We ran GGA-PBE on BaMnIrAs2 (I-4m2) and found that its density of states within about 0.2 eV of the Fermi energy is 0.522 states/eV per atom, its DOS spin polarization near EF is 5.84 % and its maximum spin magnetic moment on a single atom is 2.652 μB. When GaAlO3 (R3m) (-1.6% isotropic strain within the (11-20) plane) is calculated with WC, the effective mass of electrons is 0.29 m0. When MgZnSi2O6 (R3) is calculated with PET-OMAD-S (machine-learned potential), the lowest zone-center optical phonon frequency (negative if imaginary) is 150.9 cm^-1. When HfNb2N3 (I4/mmm) (+1% isotropic strain within the (110) plane) is calculated with GGA-PBEsol, the V/N is 11.0 Å3/atom. When hcp elemental magnesium is calculated with RPBE (remark: doubtful), the mean Fermi velocity ⟨vF⟩ is 9.159 10⁵ m/s. When Ca3SiGe5 (R3) (-1.6% isotropic strain within the (0001) plane) is calculated with PBE+D3(BJ), the density of states within about 0.2 eV of the Fermi energy is 0.108 states/eV per atom, the strain energy Es is 4.651 meV atom⁻¹ and the average in-plane normal stress (+ tensile, − compressive) is -2.166 GPa. We ran r²SCAN+D4 on ordered Ga0.6Al0.4N (R3m) and found that its V/N is 10.9 Å3/atom. We ran LDA on Pd (Fm-3m) and found that its density of states within about 0.2 eV of the Fermi energy is 2.124 states/eV per atom and its mean Fermi velocity ⟨vF⟩ is 2.967 10⁵ m/s.